DFT results

compound; space group; system; theory; remark; result
Ti8ON7; Fm-3m, cubic; copper dissolved at low concentration; r2SCAN meta-GGA; "it replaces Ti; with a chemical potential of -1.0 eV for the replaced atom"; dissolution energy from the elemental solute 3.16 eV
tetragonal Mo5Si3; I4/mcm; dilute Zn solute; r2SCAN meta-GGA; "it replaces Si; with a chemical potential of -0.75 eV for the replaced atom"; dissolution energy from the elemental solute 0.35 eV
ScNbB4; Immm; dilute Y solute; r2SCAN meta-GGA; "it replaces Sc; with a chemical potential of -3.29 eV for the replaced atom"; dissolution energy from the elemental solute -1.67 eV
fcc Ag; -; hafnium dissolved at low concentration; r2SCAN meta-GGA; it replaces Ag; "dissolution energy from the elemental solute 0.56 eV; heat of solution ΔH_sol at the solubility limit 0.78 eV; relaxation volume ΔV_rel 3.4 Å³ per solute atom; strongest solute–vacancy binding energy among neighboring sites -0.12 eV"